Simulation summary

- gas-phase oxidative addition Rh(EtCp)(CO) + HCl → RhH(EtCp)Cl(CO): ωB97X-D3(BJ) Hirshfeld charge on the Rh in the first reactant 0.21 e, Cl-H distance (reacting bond in the second reactant) 1.28 Å, Cl-H Mayer bond order (reacting bond in the second reactant) 0.99, Hirshfeld charge on the Cl in the second reactant -0.13 e
- gas-phase oxidative addition Rh(acac)(CO) + N2H4 → Rh(acac)(NH2)2(CO), acac: acetylacetonate: ωB97X-D3(BJ) Hirshfeld charge on the Rh in the first reactant 0.26 e, N-N distance (reacting bond in the second reactant) 1.42 Å, N-N Mayer bond order (reacting bond in the second reactant) 1.08, Hirshfeld charge on the N at the reaction site in the second reactant -0.23 e
- vapor-phase conversion of Rh(acac)(CO) into RhH(SiHCl2)(acac)(CO) by oxidative addition of SiH2Cl2, acac: acetylacetonate: ωB97X-D3(BJ) Hirshfeld charge on the Rh in the first reactant 0.26 e, Si-H distance (reacting bond in the second reactant) 1.47 Å, Si-H Mayer bond order (reacting bond in the second reactant) 0.94, Hirshfeld charge on the Si in the second reactant 0.35 e
- oxidative addition reaction Rh(CH2CHCH2)(CO) + HCl → RhH(CH2CHCH2)Cl(CO) in the gas phase: ωB97X-D3(BJ) Hirshfeld charge on the Rh in the first reactant 0.19 e, Cl-H distance (reacting bond in the second reactant) 1.28 Å, Cl-H Mayer bond order (reacting bond in the second reactant) 0.99, Hirshfeld charge on the Cl in the second reactant -0.13 e
- oxidative addition reaction RhCl(PF3)2 + HCl → RhHCl2(PF3)2 in the gas phase: ωB97X-D3(BJ) Hirshfeld charge on the Rh in the first reactant 0.13 e, Cl-H distance (reacting bond in the second reactant) 1.28 Å, Cl-H Mayer bond order (reacting bond in the second reactant) 0.99, Hirshfeld charge on the Cl in the second reactant -0.13 e
- gas-phase oxidative addition Rh(C2H4)Cp + CH3CH2I → Rh(C2H4)(C2H5)CpI: ωB97X-D3(BJ) Hirshfeld charge on the Rh in the first reactant 0.31 e, C-I distance (reacting bond in the second reactant) 2.13 Å, C-I Mayer bond order (reacting bond in the second reactant) 1.03, Hirshfeld charge on the C at the reaction site in the second reactant -0.08 e
- oxidative addition reaction RhCl(CO) + H2 → RhH2Cl(CO) in the gas phase: ωB97X-D3(BJ) Hirshfeld charge on the Rh in the first reactant 0.40 e, H-H distance (reacting bond in the second reactant) 0.76 Å, H-H Mayer bond order (reacting bond in the second reactant) 1.00
- gas-phase oxidative addition RhCp(CO) + SiH4 → RhH(SiH3)Cp(CO): ωB97X-D3(BJ) Hirshfeld charge on the Rh in the first reactant 0.22 e, Si-H distance (reacting bond in the second reactant) 1.48 Å, Si-H Mayer bond order (reacting bond in the second reactant) 0.96, Hirshfeld charge on the Si in the second reactant 0.29 e